First-principles data

With r²SCAN, we obtain for orthorhombic SrY4O6 (Cmcm, no. 63) a shear modulus of 67 GPa and a Young's modulus of 172 GPa.

Calculations on tetragonal Ba2Sc4Os2SnGe (P4/nmm, no. 129) with GGA-PBEsol yield a shear modulus of 30 GPa and a Young's modulus of 76 GPa.

Calculations on tetragonal TaOsAlGe (P4/nmm, no. 129) with r²SCAN yield a shear modulus of 125 GPa and a Young's modulus of 313 GPa.

With r²SCAN, we obtain for orthorhombic RbAuO2 (Cmcm, no. 63) a shear modulus of 14 GPa and a Young's modulus of 37 GPa.